With r2SCAN+rVV10, we obtain for the reaction AlMe3 → AlMe2* + Me* (AlMe3 = trimethylaluminium) at a full inhibitor layer of butanethiol (bound by BuSH → C4H9S* + ½ H2; 5.7 per nm²) on pristine Ru(0001) (1.57 nm² supercell) (remark: not checked against measurements; the inhibitors move aside, over an unknown barrier) a reaction energy with the products still adsorbed, referenced to the separated reactants of 0.08 eV.